Calculated properties

formula  system  method  remark  stable charge with the Fermi level at the VBM of 4H-SiC [e]  stable charge with the Fermi level at the CBM of 4H-SiC [e]
O vacancy plus 2 H close to the interface between SiO$_2$ and 4H-polytype SiC(11-20)  0.6 Å into the amorphous SiO2 from interface 1  HSE06  one site in one model; shallow levels aren't counted; the passivant doesn't stay bonded at the defect; the defect moves or rebonds away from this site  1  0.00